Simulation summary

PBEsol+D3 run on Mg2CdZn3Te6 (P3m1, #156) finished: cell volume per atom = 30 Å³/atom
rSCAN run on CeFeGe3 (I4mm), -1% uniaxial strain along [001] (remark: doubtful: the average over energy may be far from the value at the Fermi level itself, and can even change the other way) finished: electronic density of states near the Fermi level (within about 0.2 eV) = 0.909 states/eV per atom